Calculations on orthorhombic AlSbTe (001) (No. 62) with r2SCAN+rVV10 yield a surface energy of 0.1 J/m2.